DFT results

- trigonal SrGaGeH (P3m1): PBEsol volume 19 Å³ per atom
- cubic MnCoCuPb (F4̄3m): PBE volume 15 Å³ per atom